Crystal, Symmetry, System, Functional, Remark, Result
Al3PAsSb, P3m1, -3% biaxial strain in the (0001) plane, DFT (LDA), -, energy relative to the unstrained structure 21.11 meV/atom; average in-plane stress (σ_xx + σ_yy)/2 (tensile > 0) -4.778 GPa
orthorhombic NiAuSn8, "C222, orthorhombic", "ε = -2.25% along [010], all other strain components zero", DFT (PBEsol), doubtful, energy relative to the unstrained structure 4.423 meV/atom